First-principles data

[rVV10] HfZr2S2Se2Te2 in Cm: formation energy per atom = -1.3 eV per atom
[LDA] MgCd2HgTe4 in P-42m, at 4 GPa (remark: without LO-TO splitting): top zone-centre optical mode = 292 1/cm
[r2SCAN] CaPtP in I41md: D_calc = 7.544 g/cm³, mean nearest-neighbour (NN) spacing = 2.599 angstrom, lattice parameter along the a axis = 4.066 angstrom, cell length c = 14.17 angstrom, average distance from the Pt site to its 3 nearest neighbors = 2.355 angstrom
[PBEsol] rutile SnO2 in P42/mnm, at 5 GPa: minimum optical phonon frequency ω_min at the Γ point (imaginary modes negative) = 78.80 1/cm, Tr(κL)/3 at 300 K = 38.43 W/m·K, in-plane (⊥ c) lattice thermal conductivity at 300 K = 32.64 W/m·K, lattice thermal conductivity κL along c at 300 K = 50.01 W/m·K, κl,avg (300 K, no isotope scattering) = 40.40 W/m·K [experiment: SnO2 (P42/mnm) at ambient pressure: thermal conductivity 0.295 W/(cm K) (ceramic, 314.6 K, 98 wt% SnO2, bulk density 6.62 g/cm3); SnO2 (rutile, P42/mnm) at ambient pressure: thermal conductivity 55 W/(m K) (in the basal plane); SnO2 (tetragonal, P42/mnm) at ambient pressure: thermal conductivity 51.4 W/(m K) (single crystal, along c, 298 K, laser flash)]